{"compound": "GaCrGeS5", "space_group": "P3m1", "method": "r2SCAN+rVV10", "ρ_calc [g/cc]": 3.96, "E_hull (compound itself excluded from the hull) [meV per atom]": 183, "atomization energy per atom [eV atom⁻¹]": 3.84, "density of states at the Fermi level [per eV per atom]": 0.38}
{"compound": "MnAl2Sn", "space_group": "P4/mmm", "method": "r2SCAN", "calculated energy band gap [eV]": 0.00}
{"compound": "Zn2OTe", "space_group": "P41212", "method": "r2SCAN+rVV10", "ρ_calc [g/cc]": 6.03, "E_hull (compound itself excluded from the hull) [meV per atom]": 198, "atomization energy per atom [eV atom⁻¹]": 3.08}
{"compound": "Cr2Mn", "space_group": "P-3m1", "method": "r2SCAN+rVV10", "maximum on-site magnetic moment [μ_B]": 3.49, "saturation magnetisation μ_0M_s [T]": 0.00, "unsigned degree of spin polarisation at EF [%]": 0.00, "energy change from FM to the most stable non-FM ordering [meV per magnetic atom]": -242}
{"compound": "Sn5Te4", "space_group": "P4/nmm", "method": "r2SCAN+rVV10", "ρ_calc [g/cc]": 6.51, "E_hull (compound itself excluded from the hull) [meV per atom]": 21, "atomization energy per atom [eV atom⁻¹]": 3.27, "density of states at the Fermi level [per eV per atom]": 0.12}
{"compound": "ScGaTe2Se", "space_group": "Cmc21", "method": "r2SCAN+rVV10", "ρ_calc [g/cc]": 5.15, "E_hull (compound itself excluded from the hull) [meV per atom]": 41, "atomization energy per atom [eV atom⁻¹]": 4.04}
{"compound": "Ni2ZrO5", "space_group": "P21/c", "method": "r2SCAN+U", "remark": "the magnetic order is undecided", "magnetic moment [μ_B/atom]": 0.00}
{"compound": "BeGe2P2", "space_group": "P-3m1", "method": "r2SCAN+rVV10", "average volume per atom [Å³/atom]": 18.5}
{"compound": "Sb", "space_group": "R-3m", "expt.": "Sb (rhombohedral, R-3m): Young's modulus = 78 GPa; Sb (trigonal, R-3m): shear modulus = 20 GPa", "method": "r2SCAN+D4", "rigidity modulus [GPa]": 14, "tensile modulus [GPa]": 36}
{"compound": "W4S9", "space_group": "Amm2", "system": "no spin", "method": "r2SCAN+rVV10", "average volume per atom [Å³/atom]": 19.5}
{"compound": "SnGe(11-1)", "space_group": "P21/m", "method": "r2SCAN", "electron work function [eV]": 4.21}
{"compound": "AgMo2AsS3", "space_group": "Pm", "system": "(001) surface", "method": "r2SCAN+rVV10", "remark": "may be polar", "surface energy σ [J m⁻²]": 0.71}